We ran r2SCAN on a neutral Se vacancy defect in monoclinic PrKSiSe4 [P2_1] (Se-rich) and found that its formation energy is 2.45 eV.
When a neutral O vacancy defect in hexagonal ScRbO2 [P6_3/mmc] (O-rich) is calculated with r2SCAN, the formation energy is 7.10 eV.